DFT results

SevenNet-0 (machine-learned potential) predicts that Cu5Ni2 [R-3m, #166] (remark: without LO-TO splitting) has a highest zone-center phonon of 235 cm-1. PBEsol predicts that Cd3SeTe2 [Cm, #8] (Cm chemical order, 39% hetero-pairs) has a formation energy of -0.4 eV/atom. PET-OMat-S (machine-learned potential) predicts that Ge2Au2Te5 [P-3m1, #164] (P-3m1 chemical order, 0% hetero-pairs) (remark: doubtful: it includes the strain energy of another functional's geometry) has an energy relative to the P-3m1 order with 29% unlike pairs of 1.906 meV/atom. PBE gives Nb2Ta2CN3 [Cm, #8] (uniaxial strain ∥ [100]: +3%, transverse dimensions constant) a computed band gap of 0.0 eV. revTPSS gives ordered Sn0.25Si0.75C [P3m1, #156] a volume of 12 Å³/atom. r2SCAN predicts that ordered ZrS1.25Se0.75 [Cm, #8] has a hole mass (harmonic mean over directions) of 0.393 m_e. r2SCAN gives LaIr5 [P6/mmm] a formation energy of -0.3 eV/atom. HSE06@PBE gives ordered GaP0.75As0.25 [Pm, #6] a computed band gap of 1.9 eV. Measurements on GaP0.75As0.25 (alloy, F-43m) find a band gap of 2.12 eV (300 K, indirect, single-crystal epitaxial film, optical measurement). PBEsol predicts that NiCoFe [I4mm, #107] has a lattice constant a of 2.455 Å, a lattice constant c of 10.63 Å, a density of 8.999 g/cm³ and a mean distance to the nearest neighbour of 2.450 Å. PBEsol gives Ge5Si3 [P3m1] (-0.8% uniaxial strain along [1-100]) a volume of 22 Å³/atom. PBE+D3(BJ) gives In4PN3 [P-43m] (remark: doubtful) a shear modulus (Hill average) of 38.78 GPa, a Young's modulus (Hill average) of 103.5 GPa, an elastic constant C11 of 135.3 GPa, an elastic constant C12 of 87.92 GPa, an elastic constant C44 of 53.94 GPa and a Poisson's ratio (Hill average) of 0.334. r2SCAN predicts that FeTa3S6 [P6_322, #182] (ε_[0001] = -0.5%, uniaxial) has a magnetic moment of 0.1 μB/atom. vdW-DF-cx predicts that PtCu3Sn4 [P2/m] has a density of states within about 0.2 eV of the Fermi level of 0.360 states/eV per atom. PBEsol predicts that Rb2N2O3Se2S [Pm, #6] (biaxially strained by +1.6% in the (001) plane) has an energy relative to the unstrained cell of 0.294 meV/atom and a mean in-plane stress, positive in tension of 0.257 GPa. PBE predicts that FePt2Ni [P4/mmm] (remark: not the ground state) has a volume of 14 Å³/atom. PET-OMAD-S (machine-learned potential) predicts that NbSi7C8 [P3m1, #156] has an elastic constant C11 of 419.3 GPa, an elastic constant C12 of 105.4 GPa, an elastic constant C13 of 88.01 GPa, an elastic constant C33 of 475.7 GPa and an elastic constant C44 of -342.2 GPa.